Computed values

Co<sub>3</sub>YC (space group Pm-3m) | r²SCAN | spectral reflectance R(λ) at 450 nm 42 % | spectral reflectance R(λ) at 550 nm 49 % | spectral reflectance R(λ) at 633 nm 52 % | spectral reflectance R(λ) at 650 nm 51 %
AuIn2 (space group Fm-3m) | r²SCAN | spectral reflectance R(λ) at 450 nm 81 % | spectral reflectance R(λ) at 550 nm 74 % | spectral reflectance R(λ) at 633 nm 63 % | spectral reflectance R(λ) at 650 nm 60 %